DFT results

orthorhombic Na2ZnBr4(100) surface (#62) was studied in band alignment in G0W0 (on r²SCAN's bands), where its ionization energy (G0W0) equals 9.49 eV and its EA (G0W0, most stable surface) equals 2.83 eV. cubic perovskite BaZrO3(100) surface was studied in band alignment in G0W0 (on r²SCAN's bands) (remark: from the mean of two faces 1.6 eV apart), where its ionization energy (G0W0) equals 5.87 eV and its EA (G0W0, most stable surface) equals 0.69 eV. Within band alignment in G0W0 (on r²SCAN's bands), the (131) surface of Bi2TeO6 (Cmce) (remark: the crystal distorts in a learned potential) is found to have an ionization energy (G0W0) of 7.89 eV and an electron affinity χ at the G_0W_0 level of 4.62 eV. monoclinic Ba3SrMg2Si4O14(001) surface (#8) was studied in band alignment in G0W0 (on r²SCAN's bands), where its ionization energy (G0W0) equals 5.19 eV, its electron affinity χ at the G_0W_0 level equals -2.42 eV, its one-shot GW hole barrier ΔE_v from CdTe for the most stable surface equals -1.10 eV, its G0W0 barrier min(Φ_e, Φ_h) for injection from CdTe equals -1.10 eV and its G₀W₀ CBO vs. CdTe at the lowest-energy facet equals 6.91 eV. Within band alignment in G0W0 (on r²SCAN's bands), pyroxene-type BiGaO3(010) surface (remark: about 1.8 eV more on a face of like energy) is found to have an ionization energy (G0W0) of 5.88 eV and an EA (G0W0, most stable surface) of 2.37 eV. Within band alignment in G0W0 (on r²SCAN's bands), the (100) surface of Cs3SbSe3 (P213) is found to have an ionization energy (G0W0) of 5.16 eV, an electron affinity χ at the G_0W_0 level of 1.14 eV, a height of the G0W0 conduction band minimum above the proton reduction level at pH 7 of 2.88 eV, an OER overpotential χ(O₂) supplied by the G₀W₀ valence band edge at pH 7 of -0.10 eV and a G₀W₀ minimum band-edge margin for overall water splitting at neutral pH on the lowest-energy surface of -0.10 eV. tetragonal ZrSiO4(100) surface (#141) was studied in band alignment in G0W0 (on r²SCAN's bands), where its ionization energy (G0W0) equals 9.60 eV and its EA (G0W0, most stable surface) equals 2.26 eV. Within band alignment in G0W0 (on r²SCAN's bands), orthorhombic ZnV2O6(010) surface (#60) is found to have an ionization energy (G0W0) of 9.26 eV and an EA (G0W0, most stable surface) of 5.86 eV. Within band alignment in G0W0 (on r²SCAN's bands), the (10-14) surface of CsTlO2 (R-3m) (against: GaAs) is found to have an ionization energy (G0W0) of 4.58 eV, an electron affinity χ at the G_0W_0 level of 2.39 eV, a G₀W₀ CBO vs. GaAs at the lowest-energy facet of 1.77 eV, a one-shot GW hole barrier ΔE_v from GaAs for the most stable surface of -1.16 eV and a G0W0 barrier min(Φ_e, Φ_h) for injection from GaAs of -1.16 eV. cubic KBaBiWO6(100) surface (#216) was studied in band alignment in G0W0 (on r²SCAN's bands) (remark: about 1.9 eV more on a face of like energy; a learned potential puts a cut that couldn't be used 0.07 J/m² lower; the crystal distorts in a learned potential), where its ionization energy (G0W0) equals 4.37 eV, its electron affinity χ at the G_0W_0 level equals 1.06 eV, its one-shot GW hole barrier ΔE_v from GaAs for the most stable surface equals -1.36 eV and its G0W0 barrier min(Φ_e, Φ_h) for injection from GaAs equals -1.36 eV. orthorhombic ZrGeTe4(010) surface (#36) was studied in band alignment in G0W0 (on r²SCAN's bands), where its ionization energy (G0W0) equals 5.21 eV, its electron affinity χ at the G_0W_0 level equals 4.55 eV, its one-shot GW hole barrier ΔE_v from InP for the most stable surface equals -0.77 eV, its G0W0 barrier min(Φ_e, Φ_h) for injection from InP equals -0.77 eV and its G₀W₀ CBO vs. InP at the lowest-energy facet equals -0.01 eV. Within band alignment in G0W0 (on r²SCAN's bands), the (100) surface of Dy3SbO3 (C2/m) (remark: about 0.5 eV more on a face of like energy; 4f levels left out) is found to have an ionization energy (G0W0) of 3.41 eV, an electron affinity χ at the G_0W_0 level of 2.03 eV, an energy barrier for hole injection from silicon at the most stable face in one-shot GW of -2.53 eV and a lowest carrier injection barrier from silicon in single-shot GW of -2.53 eV. Within band alignment in G0W0 (on r²SCAN's bands), orthorhombic CsTbZnSe3(100) surface (#63) (remark: 4f levels left out) is found to have an ionization energy (G0W0) of 5.84 eV and an electron affinity χ at the G_0W_0 level of 2.05 eV. The (010) surface of Ag2ZnSiS4 (Pc) was studied in band alignment in G0W0 (on r²SCAN's bands), where its ionization energy (G0W0) equals 7.11 eV and its EA (G0W0, most stable surface) equals 3.98 eV. Within band alignment in G0W0 (on r²SCAN's bands), tetragonal GaAlSb2(110) surface (#122) is found to have an ionization energy (G0W0) of 5.46 eV and an EA (G0W0, most stable surface) of 3.90 eV. monoclinic SbS2(001) surface (#12) was studied in band alignment in G0W0 (on r²SCAN's bands), where its ionization energy (G0W0) equals 5.76 eV and its EA (G0W0, most stable surface) equals 4.12 eV.